{"compound": "SrGe/Si(110) contact", "method": "r²SCAN with HSE06 band edges", "ΦBn [eV]": 0.539, "ΦBp [eV]": 0.580}